Computed values

4H-SiC (P6₃mc), complex of vanadium incorporated on the Si sublattice and Cl incorporated on the C sublattice, 4H polytype, charge 0, spin 1, on the quasi-cubic site of C and the quasi-cubic site of Si, about Cs symmetry, nucleus: Si with 4 C at 1.85 to 1.93 Å, 2.7 Å from the atom with the most spin by HSE06 hybrid DFT (remark: the isotropic part lacks core polarization) -> isotropic ²⁹Si hyperfine coupling a -16.7 MHz, axial ²⁹Si hyperfine coupling b (A∥ = a + 2b) -0.71 MHz
SiH₃-SiH₃ + F⁻ in water, Si-Si bond cleavage (cluster model of silicon), 6 added explicit waters, c(etchant) = 1 mol/L, along the associative path by ωB97M-V/C-PCM//B3LYP-D4 (remark: this method missed its lab check; the change with temperature is unreliable; rough, as its top isn't a saddle) -> log10 of the Eyring rate per bond in s⁻¹ (80 °C, 1 mol/L of etchant) -0.4
wurtzite ZnO (P6₃mc), Al_Zn-Ag_Zn pair, charge-state-specific ground-state geometry by DD-r²SCAN (remark: not checked against measurements) -> transition level above valence band (+1/0) 1.15 eV, pressure coefficient of the transition level's height above the valence band (+1/0) -1 meV/GPa, pressure coefficient of the transition level's depth below the conduction band (+1/0) 16 meV/GPa
NiAl (Pm3̄m), randomly distributed substitutional S on Al sites, defect-to-lattice-site ratio 2.8:100, corresponding to 6% of the aluminum positions by DFT (PBEsol) -> shortest distance from S to the nearest S 3.04 Å, shortest distance from S to the nearest Al 2.63 Å, shortest distance from S to the nearest Ni 2.20 Å, shortest distance from Al to the nearest Al 2.77 Å, shortest distance from Al to the nearest Ni 2.42 Å, shortest distance from Ni to the nearest Ni 2.75 Å
AbbA BccB-stacked GaSe-type In₂SeTe bilayer, upper layer Se-In-In-Te and lower layer Te-In-In-Se from the bottom, anion positions in capital letters, lowest atomic plane first by r²SCAN+rVV10 (remark: not checked against measurements) -> calculated band gap 1.2 eV
the reaction tmeda* → CH3N(CH2)CH2CH2N(CH3)CH3* + H* on Co/Si-terminated CoSi2(110), tmeda: tetramethylethylenediamine by r²SCAN+rVV10//rev-vdW-DF2 (remark: not checked against measurements) -> reaction energy (each species adsorbed separately) -0.19 eV
interstitial C near the interface of nitrided SiO2 on the polar faces of 4H-SiC, 5.5 Å into the amorphous SiO2 from interface 1, the Si face, (0001), of 4H-SiC against nitrided SiO2, bonded to 1 O + 1 Si at charge +2, bonded to 1 O + 2 Si at charge -1 by r2SCAN meta-GGA (remark: one site in one model; shallow levels aren't counted; includes a wider rearrangement of the stack) -> stable charge with the Fermi level at the VBM of 4H-SiC 2 e, stable charge with the Fermi level at the CBM of 4H-SiC 0.00 e
Ta₂AlC (P6₃/mmc), vacancy-mediated migration of Re, occupying the Al lattice site, associated with a missing Al atom by RPBE on r²SCAN geometries (remark: not checked against measurements; activation energies built on it missed their lab check) -> migration barrier (within the (001) plane) 1.34 eV, top of the highest hop in which the guest moves (above the lowest guest-vacancy pair) 1.34 eV